crystal  symmetry  functional  result
Ag₂MgAlSe₄  I4̄, No. 82  r2SCAN+rVV10  bulk modulus 56 GPa
C11H16Cl4  P21  r2SCAN+rVV10  distance to the next valence band 0.00 eV